1. bismuth chloride (BiCl3) (Pnnm, no. 58): r2SCAN+D4 conduction-band density of states effective mass 2.43 m0, smallest vertical gap to the next band up among states near the conduction band edge 0.00 eV, m*_e along the lightest axis 0.69 m0, electron effective mass in the heaviest direction 2.55 m0, energy of the next band above the CBM at the same k-point, relative to the CBM 0.10 eV, hole density-of-states effective mass 1.59 m0
2. Rb2InCrBr6 (P-1, no. 2): DFT (r2SCAN) net magnetization 0.00 μB/atom
3. CsCuTe (P63/mmc, no. 194): r2SCAN+rVV10 (remark: without LO-TO splitting) highest optical phonon frequency at Γ 174 cm^-1
4. BaIn2Te4 (Ama2, no. 40): r2SCAN+rVV10 average electron effective mass 0.43 m0
5. CsAl(SeO4)2 (P-3): DFT (r2SCAN) ion-clamped dielectric constant 2.61, frequency of the lowest-lying optical mode 61 cm^-1, maximum phonon frequency ω_max at Γ (with NAC) 977 cm^-1, polar coupling factor 1/ε(∞) − 1/ε(0) 0.219
6. CsBeBr3 (Immm, no. 71): r2SCAN+rVV10 calculated E_gap 5.57 eV
7. KCl2F (P-6m2, no. 187): HSE06, of the electrons alone, at long wavelengths n_max − n_min 0.459, refractive index n 1.502
8. AcPaPt2P2 (P-3m1, no. 164): r2SCAN, from the Fermi surface directionally averaged Drude plasma energy 1.83 eV